Computed values

Ga5Co2La (Immm, No. 71) by HSE06 hybrid DFT -> formation energy -0.34 eV/atom
InCuPtMg (F-43m, No. 216) by r2SCAN meta-GGA -> volume 16.2 Å³/atom
Al6PAs3Sb2 (P-4m2) by MN15 -> calculated smallest direct gap 2.758 eV
ordered AlP0.6As0.4 (R3m, No. 160), +2.4% equibiaxial strain in (0001) by r2SCAN-L -> volume 22.1 Å³/atom
LuScCu4O8 (I-4) by r2SCAN meta-GGA -> volume 10.2 Å³/atom
Nb2VTiN2 (Imm2, No. 44) by DFT (PBEsol) -> formation energy -1.04 eV/atom
Cu3Pt (I4/mmm, No. 139) by DFT-LDA -> volume 12.0 Å³/atom
Cs4SiGeS6 (Cm, No. 8) by r2SCAN meta-GGA -> static dielectric constant 7.3